Calculated properties

SevenNet-0 (machine-learned potential) gives CaHfZrIr2 (I-4m2) an alloy formation enthalpy from the I4/mmm parent compounds CaHf2Ir2 and CaZr2Ir2 of 1.262 meV atom⁻¹.